Simulation summary

1. NiCoSi4 (R-3m), neutral Co vacancy, 24-atom cell, from the pure elements: MACE-MPA-0 (machine-learned potential) ΔEf 2.93 eV
2. In2GaSeS3 (P3m1), Sb substituting for In (6-fold site), 1 in 8: r²SCAN+D3(BJ) DOS near EF (about ±0.4 eV) 0.355 states/eV per atom
3. ferroelectric orthorhombic ZrO2, (100) surface plane, 10.4 Å thin film: DFT-r2SCAN ionization potential 7.65 eV
4. SrIn2P2 (P6_3/mmc, hexagonal), (11-20) surface plane, 4.1 Å thin film: DFT-PBE EA 2.98 eV
5. Ge3SiO8 (P2/m), In substituting for Si, 1 in 4: PET-OMat-S (machine-learned potential) energy of substitution 5.01 eV
6. PtPd3Si3Ge (Cc): DFT-PBEsol cell volume per atom 15.0 Å³ per atom
7. TaNbAl6 (C2/m, monoclinic), zinc-for-aluminum substitution (next to 8 Al, 2 Nb and 2 Ta), substitution level 1/18: PET-OMAD-S (machine-learned potential) energy of substitution 0.24 eV
8. TaMoSe2Te2 (P-6m2, hexagonal), phosphorus-for-selenium substitution, dopant: P, 25%: DFT-r2SCAN (remark: doubtful: the cells may differ in a second way, such as a distortion that only some of them made, so their differences needn't come from the stated change) DOS near EF (about ±0.4 eV) 0.477 states/eV per atom
9. β-Bi2O3, (001) surface plane, 11.1 Å thin film: optB88-vdW (remark: doubtful: it includes the strain energy of another functional's geometry) specific surface energy 0.76 J/m^2
10. HfZrS3Se, two-dimensional structure: DFT-PBE ionization potential 5.92 eV
11. MnP-type PdSi (Pnma), Au substituting for Pd, 1 in 16: PET-OMat-S (machine-learned potential) energy of substitution 1.40 eV
12. AgRhO2 (P6_3/mmc, hexagonal), (10-10) surface plane, 13.2 Å thin film: PW91 (remark: doubtful: it includes the strain energy of another functional's geometry) specific surface energy 1.05 J/m^2